wurtzite ZnO [P63mc], Pt on Zn's site, charge -1, 1 unpaired electron, Pt relaxed off the site by r2SCAN => on-site force constant of Pt (softest direction) 6.8 eV/Å², on-site force constant of Pt (intermediate direction) 8.4 eV/Å², on-site force constant of Pt (stiffest direction) 21.1 eV/Å²